{"compound": "ordered MnSe0.5Te0.5", "space_group": "P-6m2", "method": "PBEsol", "remark": "without LO-TO splitting", "highest phonon wavenumber at q = 0 (without LO–TO splitting) [cm-1]": 183}
{"compound": "ordered Ge0.5Si0.5O2", "space_group": "Cmmm", "system": "ε_[100] = -2.4%, uniaxial", "method": "r2SCAN", "remark": "without LO-TO splitting", "highest phonon wavenumber at q = 0 (without LO–TO splitting) [cm-1]": 936}